Computed values

Task: estimate the r2SCAN+rVV10 result for C₂₂H₃₀MnN₁₂O₈ in P-1.
Answer: energy of formation -0.3 eV/atom

Task: estimate the DFT-r2SCAN result for ScTi₂Co₂ in P4/mbm.
Answer: quadrupole coupling size (Ti) 17.5 MHz, highest NQR line (Ti) 3.60 MHz, field gradient Vzz (Co) 3.37 ×10²¹ V/m², field gradient's asymmetry (Co) 0.28, quadrupole coupling size (Co) 34.3 MHz and highest NQR line (Co) 7.29 MHz

Q: What does DFT-r2SCAN give for KBaHg₄ in Imm2?
A: The electrons per atom (filled shells, K 3p) is 6.0, the band centre from the Fermi level (filled shells, K 3p) is -15.29 eV, the electrons per atom (filled shells, Ba 5p) is 6.0, the band centre from the Fermi level (filled shells, Ba 5p) is -14.50 eV, the electrons per atom (filled shells, Hg 5d) is 10 and the band centre from the Fermi level (filled shells, Hg 5d) is -7.54 eV.

Q: What does DFT-r2SCAN give for LaMgB12 in P4/mmm?
A: The states at the Fermi level per eV per atom of its element (La 5d) is 0.39, the states at the Fermi level per eV per atom of its element (La 4f) is 0.10 and the states at the Fermi level per eV per atom of its element (B 2p) is 0.045.

Task: estimate the DFT-r2SCAN result for SmO(OH) in P2₁/m.
Answer: electron density of states mass 0.48 m_e, effective density of conduction states at 300 K 8.4e+18 per cm³, distance to the next conduction band 0.50 eV, hole mass 2.0 m_e, hole density of states mass 2.2 m_e and effective density of valence states at 300 K 8.4e+19 per cm³

Task: estimate the DFT-r2SCAN result for CaYCo₄P₄ in P4/mmm.
Answer: field gradient Vzz (Ca) -0.87 ×10²¹ V/m², field gradient's asymmetry (Ca) 0.00, quadrupole coupling size (Ca) 0.859 MHz, highest NQR line (Ca) 0.184 MHz, field gradient Vzz (Y) -2.33 ×10²¹ V/m² and field gradient's asymmetry (Y) 0.00

Q: What does DFT-HSE06 give for LiRh(SO4)2 in C2/m?
A: The calculated least direct gap is 3.39 eV and the calculated band gap with spin-orbit coupling is 3.37 eV.

Q: What does DFT-r2SCAN give for Pd₆GaGe in P4/mmm?
A: The electrons per atom (filled shells, Pd 4d) is 9.3, the band centre from the Fermi level (filled shells, Pd 4d) is -2.73 eV, the electrons per atom (filled shells, Ga 4s) is 1.2, the band centre from the Fermi level (filled shells, Ga 4s) is -6.37 eV, the electrons per atom (filled shells, Ga 4p) is 1.9 and the band centre from the Fermi level (filled shells, Ga 4p) is -3.80 eV.

Task: estimate the r2SCAN+rVV10 result for Pb2SnCl8 in C2/m.
Answer: electron density of states mass 3.2 m_e, effective density of conduction states at 300 K 1.5e+20 per cm³, distance to the next conduction band 1.40 eV, hole mass 3.7 m_e, hole density of states mass 8.6 m_e and effective density of valence states at 300 K 6.4e+20 per cm³

Task: estimate the DFT-r2SCAN result for SrIn₂Al₂ in I4/mmm.
Answer: interband ε2 (3 eV) 17 and interband ε2 (5 eV) 3.7

Q: What does DFT-r2SCAN give for Sr2TaNbO6 in Fm-3m?
A: The mean interband ε2 from 800 to 2500 nm is 0.17.

Q: What does DFT-r2SCAN give for Pr2AlGe6 in C2/m?
A: The volume is 22 Å³/atom.

Task: estimate the DFT-r2SCAN result for UIr2Si2 in I4/mmm.
Answer: states at the Fermi level 0.38 per eV per atom

Q: What does DFT-r2SCAN give for Ba₂Zn(P₃O₉)₂(O₂)₅ in C2/c?
A: The volume is 18 Å³/atom.

Q: What does DFT-r2SCAN give for Ba2Pt6AlGe in C2/m?
A: The plasma frequency is 2.77 eV, the rms Fermi velocity is 4.27 ×10⁵ m/s, the resistivity times mean free path is 31.6 ×10⁻¹⁶ Ω m², the lowest plasma frequency is 1.94 eV, the highest plasma frequency is 3.24 eV and the resistivity times mean free path along best axis is 25.0 ×10⁻¹⁶ Ω m².

Q: What does DFT-r2SCAN give for gallium tantalate (GaTaO₄) in C2/m?
A: The hole mass (along b) is 1.5 m_e, the hole mass (at 21° from the normal to the ab plane) is 10 m_e and the hole mass (at 2° from [10−1]) is 16 m_e.